Simulation summary

DFT-HSE06 gives Tl3NbO4 (thallium niobium oxide) (#44) a calculated Eg of 3.6 eV.

DFT-HSE06 predicts that K3SbS4 (I-43m) has a calculated Eg of 3.4 eV.

GW (G0W0 from r2SCAN) gives Li3MgTaO5 (P-1) (start: r²SCAN) a calculated Eg of 7.2 eV.

DFT-HSE06 gives Mg2ScTaO6 (magnesium scandium tantalum oxide) (#146) a calculated Eg of 6.2 eV.

r2SCAN+U gives Fe3AlO4(OH)4 (#6) a calculated Eg of 2.1 eV.

DFT-r2SCAN predicts that EuZn5 (P6/mmm) has a calculated Eg of 0.0 eV.

an optimally tuned hybrid with spin-orbit coupling gives NaBa2IO6 (Fm-3m) a calculated Eg of 5.5 eV.

r2SCANh gives AgCuAl2S4 (silver copper aluminum sulfide) (#82) a calculated Eg of 3.0 eV.